According to r2SCAN meta-GGA, Pb5CdSeTe5 (P3m1) ((0001) in-plane biaxial strain of -2.4%, no out-of-plane cell relaxation) has a directionally averaged hole effective mass (harmonic mean) of 0.170 m_0 and an average of the two in-plane principal stresses (tension taken as positive) of -2.664 GPa.
At the r2SCAN+rVV10 level, ScIn3C3 (P63/mmc) (lattice fixed to that of ScGa3C3) shows a directionally averaged hole effective mass (harmonic mean) of 0.280 m_0.
At the r2SCAN+D3(BJ) level, C11H7N (P21) (+2.25% biaxial strain in the (001) plane) shows a directionally averaged hole effective mass (harmonic mean) of 2.955 m_0.
At the TASK level, C8H4N2 (P21/c) (remark: doubtful) shows a directionally averaged hole effective mass (harmonic mean) of 2.591 m_0.
According to SCAN, delafossite InAgO2 (R-3m) (+3.38% shear strain between [1-100] and [11-20]) (remark: doubtful) has a directionally averaged hole effective mass (harmonic mean) of 0.876 m_0.
At the LAK level, Zn2CdS3 (Cmc21) shows a directionally averaged hole effective mass (harmonic mean) of 0.518 m_0.
According to mTASK, anorpiment (arsenic(III) sulfide) (P-1) (at a pressure of 2 GPa) has a directionally averaged hole effective mass (harmonic mean) of 1.107 m_0 and a median ħω of optical transitions of 6.386 eV.
According to LAK, Y2ScAlN4 (C2/m) has a directionally averaged hole effective mass (harmonic mean) of 0.457 m_0.
At the DFT-LDA level, Ca2PI (P3m1) shows a directionally averaged hole effective mass (harmonic mean) of 1.070 m_0, a C11 of 64.32 GPa, a C12 of 21.98 GPa, a C13 of 22.79 GPa and a C33 of 77.86 GPa.
At the r2SCAN+D4 level, C16H28CuN2O2 (C2/c) (-0.75% biaxial strain in the (100) plane) (remark: doubtful) shows a directionally averaged hole effective mass (harmonic mean) of 5.921 m_0.
At the r2SCAN+D3(BJ) level, C4Cl3CoO4Ge (R3) (at a pressure of 2 GPa) (remark: doubtful) shows a directionally averaged hole effective mass (harmonic mean) of 6.673 m_0.
According to DFT (PBEsol), Ba2SrZr2HfO9 (P-3m1) (remark: doubtful) has a directionally averaged hole effective mass (harmonic mean) of 1.217 m_0.
At the r2SCAN meta-GGA level, Cu6V2S4TeSe3 (Cm) (+1% biaxial strain in the (001) plane) shows a directionally averaged hole effective mass (harmonic mean) of 0.578 m_0, a strain energy of 0.801 meV/atom and an average of the two in-plane principal stresses (tension taken as positive) of 0.727 GPa.
At the SCAN level, SrPdO3 (P63/mmc) (on the lattice of BaPdO3) shows a directionally averaged hole effective mass (harmonic mean) of 2.286 m_0.
According to rVV10, C16H28N2S2Zn (C2) has a directionally averaged hole effective mass (harmonic mean) of 2.185 m_0, a modulus of rigidity (Hill average) of 3.03 GPa, an isotropic Young's modulus in the Voigt–Reuss–Hill (VRH) scheme of 8.35 GPa and a Voigt-Reuss-Hill Poisson ratio ν_VRH of 0.377.
According to PBEsol+U, Li2ZnSiSe2Te2 (C2) has a directionally averaged hole effective mass (harmonic mean) of 0.962 m_0.
At the r2SCAN meta-GGA level, PbHgSe2 (Pmc21) shows a directionally averaged hole effective mass (harmonic mean) of 0.575 m_0 and a median ħω of optical transitions of 3.930 eV.
At the SCAN level, zircon-type yttrium orthovanadate (biaxial ε∥ = -2%, (100) plane) shows a directionally averaged hole effective mass (harmonic mean) of 4.221 m_0.
According to DFT (PBEsol), K2PdBr3Cl (Amm2) (remark: doubtful) has a directionally averaged hole effective mass (harmonic mean) of 3.164 m_0.
At the r2SCAN meta-GGA level, BaTiO3 (Amm2) (+4.5% shear strain between [010] and [100]) (remark: doubtful) shows a directionally averaged hole effective mass (harmonic mean) of 1.276 m_0.
According to optPBE-vdW, La2SnI2 (R-3m) has a directionally averaged hole effective mass (harmonic mean) of 0.751 m_0, a modulus of rigidity (Hill average) of 10.99 GPa, an isotropic Young's modulus in the Voigt–Reuss–Hill (VRH) scheme of 27.77 GPa, a C11 of 47.31 GPa and a C12 of 13.99 GPa.
According to r2SCAN+D3(BJ), InS (P63/mmc) has a directionally averaged hole effective mass (harmonic mean) of 0.352 m_0.
At the DFT (PBEsol) level, IGZO (R3m) (biaxial ε∥ = +0.5%, (10-10) plane) (remark: doubtful) shows a directionally averaged hole effective mass (harmonic mean) of 1.051 m_0.
At the r2SCAN+SOC level, Pb2CdS2Se (C2) shows a directionally averaged hole effective mass (harmonic mean) of 0.275 m_0.